DFT results

When a defect pair of F substituting for O and Zn substituting for Sn (F_O–Zn_Sn) in rutile stannic oxide in #136 (charge 0, spin 1/2, about Cs symmetry, nucleus: Sn with 6 O at 1.99 to 2.16 Å, 2.16 Å from the atom with the most spin) is calculated with DD-PBE0 on HSE06 geometries (remark: the isotropic part lacks core polarization), the Fermi contact term of the ¹¹⁹Sn hyperfine interaction is 123 MHz and the anisotropic ¹¹⁹Sn hyperfine coupling constant b (A∥ = a + 2b) is 6.32 MHz.